DFT results

Task: estimate the r2SCAN meta-GGA result for ZnPdScO4 [C2/c] (at 300 K).
Answer: κ_lat 20 W/m-K, lattice thermal conductivity κ_pure of isotopically pure material 20 W/m-K, lattice thermal conductivity of a polycrystal with 100 nm grains 8.9 W/m-K, thermal diffusivity of the lattice 7.2 mm²/s, heat capacity at constant volume (C_v) 2.79 MJ/(m³ K) and anharmonic phonon linewidth as a percentage of phonon frequency (weighted by heat capacity) 1.3

Task: estimate the r²SCAN+U result for indium gallium chromium fluoride (InGaCrF6) [C2, no. 5].
Answer: specific heat at constant volume at 298 K 0.552 J/g·K

Task: estimate the HSE06 + spin-orbit coupling result for CdIn4Sb4Se [R3m, no. 160].
Answer: intrinsic Seebeck coefficient along the a axis at 300 K -69 uV/K, intrinsic Seebeck coefficient along the a axis at 600 K -51 uV/K and intrinsic Seebeck coefficient along the a axis at 900 K -52 uV/K

Task: estimate the r²SCAN and HSE06 result for BaRhTeO6 [P312, no. 149] (remark: signs depend on the cell's orientation).
Answer: e14 -0.03 C m⁻² and e22 -0.21 C m⁻²

Task: estimate the r2SCAN meta-GGA result for Cu4CoGe2S7 [C2, no. 5] (evaluated at temperature T = 300 K).
Answer: force from third-order IFCs as % of that from second-order IFCs at classical thermal displacements 21 and percent 4-phonon contribution to τ⁻¹ of heat-carrying phonons 11

Task: estimate the r2SCAN meta-GGA result for calcium copper oxide (CaCu2O2) [I41/amd, no. 141].
Answer: strongest infrared line wavenumber 613 1/cm, integrated molar absorption coefficient of the strongest IR band 647 km/mol, total intensity of the IR-active modes 2193 km/mol and maximum polar-mode LO frequency ω_LO 686 1/cm

Q: What does r²SCAN and r²SCAN+rVV10 give for cesium lutetium chloride (Cs3Lu2Cl9) [R-3c, no. 167]?
A: The maximum polar-mode LO frequency ω_LO is 298 1/cm.

Task: estimate the r2SCAN meta-GGA result for Sr3AgSbO6 [R-3c] (at 300 K).
Answer: median phonon mean free path for heat conduction 14 nm, median speed of heat-carrying phonons 2.4 km s⁻¹ and median lifetime of the phonons responsible for heat conduction 5.2 ps

Task: estimate the r2SCAN meta-GGA result for yttrium rhodium telluride (YRhTe) [F-43m, no. 216].
Answer: E_form -1.25 eV per atom

Q: What does r²SCAN + spin-orbit coupling give for valence-band holes in calcium aluminum tantalum oxide (Ca2AlTaO6) [P21/c, no. 14]?
A: The thermoelectric power at 300 K and a carrier density of 1e+18 cm⁻³ is 784 uV/K, the thermoelectric power at 300 K and a carrier density of 1e+19 cm⁻³ is 586 uV/K, the thermoelectric power at 300 K and a carrier density of 1e+20 cm⁻³ is 388 uV/K and the thermoelectric power at 300 K and a carrier density of 1e+21 cm⁻³ is 198 uV/K.

Task: estimate the r²SCAN+U result for AgFe3(SO4)2(OH)6 [R-3m, no. 166].
Answer: phonon free energy at 50 K 134 meV atom⁻¹, phonon free energy at 100 K 132 meV atom⁻¹, phonon free energy at 200 K 124 meV atom⁻¹, phonon free energy at 298 K 111 meV atom⁻¹, phonon free energy at 600 K 40 meV atom⁻¹ and phonon free energy at 1000 K -101 meV atom⁻¹

Task: estimate the HSE06 + spin-orbit coupling result for the Ba-Sr-Sn compound BaSrSn [Pnma, no. 62].
Answer: intrinsic Seebeck coefficient along the a axis at 300 K 164 uV/K, intrinsic Seebeck coefficient along the a axis at 600 K 85 uV/K, intrinsic Seebeck coefficient along the a axis at 900 K 37 uV/K, intrinsic Seebeck coefficient along the b axis at 300 K -253 uV/K, intrinsic Seebeck coefficient along the b axis at 600 K -220 uV/K and intrinsic Seebeck coefficient along the b axis at 900 K -188 uV/K

Task: estimate the r2SCAN meta-GGA result for magnesium zinc arsenide (Mg2ZnAs2) [P3m1, no. 156] (evaluated at temperature T = 300 K).
Answer: median phonon mean free path for heat conduction 8.6 nm, median speed of heat-carrying phonons 2.4 km s⁻¹ and median lifetime of the phonons responsible for heat conduction 3.9 ps

Task: estimate the r²SCAN + spin-orbit coupling result for mobile electrons in ruthenium molybdenum selenide (RuMo2Se4) [P-1, no. 2] (remark: The undoped crystal's own electrons and holes change the coefficient by 10 μV/K or more up to 10¹⁸ per cm³ at 600 K and up to 10¹⁹ at 900 K, and the second set's often at heavier doping and lower temperature too. Those values hang on the gap, and on giving electrons and holes the same relaxation time. r2SCAN usually makes a gap too narrow. HSE06 gives these bands a gap of 0.85 eV).
Answer: thermoelectric power at 600 K and a carrier density of 1e+18 cm⁻³ -401 uV/K, thermoelectric power at 600 K and a carrier density of 1e+19 cm⁻³ -421 uV/K, thermoelectric power at 600 K and a carrier density of 1e+20 cm⁻³ -239 uV/K and thermoelectric power at 600 K and a carrier density of 1e+21 cm⁻³ -93 uV/K

Task: estimate the r2SCAN meta-GGA result for YVO2(SeO3)2 [Aem2, no. 39] (remark: has imaginary modes).
Answer: most negative vibrational frequency of the lattice -415 1/cm and ω_max 1045 1/cm

Q: What does r²SCAN + spin-orbit coupling give for valence-band holes in indium tin bromide (InSn2Br5) [I4/mcm, no. 140]?
A: The thermoelectric power at 600 K and a carrier density of 1e+18 cm⁻³ is 717 uV/K, the thermoelectric power at 600 K and a carrier density of 1e+19 cm⁻³ is 519 uV/K, the thermoelectric power at 600 K and a carrier density of 1e+20 cm⁻³ is 320 uV/K and the thermoelectric power at 600 K and a carrier density of 1e+21 cm⁻³ is 124 uV/K.

Task: estimate the r²SCAN+rVV10 result for LaSe2 [P21/c].
Answer: rms atomic displacement of lanthanum per Cartesian direction at 298 K 0.087 Å and rms atomic displacement of selenium per Cartesian direction at 298 K 0.094 Å

Q: What does HSE06 + spin-orbit coupling give for mobile electrons in rubidium silver fluoride (RbAgF3) [I4/mcm, no. 140]?
A: The thermoelectric power at 600 K and a carrier density of 1e+18 cm⁻³ is -10 uV/K, the thermoelectric power at 600 K and a carrier density of 1e+19 cm⁻³ is -10 uV/K, the thermoelectric power at 600 K and a carrier density of 1e+20 cm⁻³ is -10 uV/K and the thermoelectric power at 600 K and a carrier density of 1e+21 cm⁻³ is -5 uV/K.

Q: What does r²SCAN+rVV10 give for LaBiSe3 [P21/m] (at 300 K)?
A: The median phonon mean free path for heat conduction is 17 nm, the median speed of heat-carrying phonons is 1.6 km s⁻¹ and the median lifetime of the phonons responsible for heat conduction is 9.4 ps.

Q: What does r2SCAN meta-GGA give for silver cadmium gallium sulfide (AgCd2GaS4) [I-42m, no. 121] (evaluated at temperature T = 300 K)?
A: The 50% thermal conductivity accumulation frequency is 25 1/cm and the 90% thermal conductivity accumulation frequency is 74 1/cm.

Task: estimate the HSE06 + spin-orbit coupling result for valence-band holes in gold gallium selenide (AuGaSe2) [P42/m, no. 84].
Answer: thermoelectric power at 900 K and a carrier density of 1e+18 cm⁻³ 667 uV/K, thermoelectric power at 900 K and a carrier density of 1e+19 cm⁻³ 469 uV/K, thermoelectric power at 900 K and a carrier density of 1e+20 cm⁻³ 275 uV/K and thermoelectric power at 900 K and a carrier density of 1e+21 cm⁻³ 109 uV/K

Q: What does r2SCAN meta-GGA give for rhodium vanadium oxide (RhVO4) [Cmcm, no. 63] (evaluated at temperature T = 300 K)?
A: The κ_lat is 34 W/m-K, the lattice thermal conductivity κ_pure of isotopically pure material is 34 W/m-K, the lattice thermal conductivity of a polycrystal with 100 nm grains is 15 W/m-K, the thermal diffusivity of the lattice is 14 mm²/s, the heat capacity at constant volume (C_v) is 2.45 MJ/(m³ K) and the anharmonic phonon linewidth as a percentage of phonon frequency (weighted by heat capacity) is 0.69.

Q: What does HSE06 hybrid DFT give for the Ca 2p3/2 core level of CaV2O5 [Pmmn]?
A: The core-level binding energy referenced to the VBM is 344.31 eV.

Task: estimate the PBEsol + spin-orbit coupling result for the Nb-Pt compound NbPt2 [Immm, no. 71].
Answer: root-mean-square Fermi velocity 0.63 ×10⁶ m/s, ω_log 16 meV, root-mean-square phonon energy ħω_2 weighted by electron–phonon coupling 18 meV, Eliashberg function moment 2∫ω α²F(ω) dω 130 meV², energy below which phonons contribute 50% of the EPC constant λ 17 meV and phonon cutoff energy 34 meV